- elementary step *RuCl(CO)3 + *AlH3Cl → *RuHCl(CO)3 + *AlH2Cl on the Ru(0001) surface: harmonic transition-state theory on RPBE//rev-vdW-DF2 (remark: only an estimate, as no saddle converged) log10 of the forward rate coefficient in s⁻¹ per surface site at 200 °C, for unit coverages of the reactants 3.0, log10 of the forward rate coefficient in s⁻¹ per surface site at 300 °C, for unit coverages of the reactants 4.9, log10 of the forward rate coefficient in s⁻¹ per surface site at 400 °C, for unit coverages of the reactants 6.1
- MoO2F2* → MoOF2* + O* on Mo(111): harmonic transition-state theory on RPBE//rev-vdW-DF2 log10 of the forward rate constant in s⁻¹ at 200 °C 6.8, log10 of the forward rate constant in s⁻¹ at 300 °C 8.0, log10 of the forward rate constant in s⁻¹ at 400 °C 8.8, log10(k_rev/s⁻¹) at 300 °C, per site at unit coverages 7.5, base-10 logarithm of the reactive sticking coefficient at 300 °C 0.0